(Ga, Sb) co-doped anatase TiO2 (1 Ga_Ti + 1 Sb_Ti in 16 f.u.), Pm-symmetry configuration, lowest in energy of those found, stress σ = 0 / r²SCAN+rVV10 (remark: not checked against measurements) / Sb effective coordination number 6 / maximum displacement of antimony atoms from their ideal sites 0.03 angstrom / average Ga bond length 1.974 angstrom / minimum Ga bond distance d_min 1.947 angstrom / Ga effective coordination number 6 / maximum displacement of gallium atoms from their ideal sites 0.03 angstrom